DFT results

## aluminate sodalite Sr$_4$Al$_6$WO$_{16}$ (I-43m)
r2SCAN meta-GGA results
mass per unit volume: 3.65 g cm⁻³
E$_{hull}$ (compound itself excluded from the hull): 22 meV atom⁻¹
cohesion energy: 6.25 eV per atom

## calcium silver tungsten oxide CaAg$_4$W$_3$O$_{12}$ (P2/c)
r2SCAN meta-GGA results
mass per unit volume: 7.62 g cm⁻³
E$_{hull}$ (compound itself excluded from the hull): 22 meV atom⁻¹
cohesion energy: 5.41 eV per atom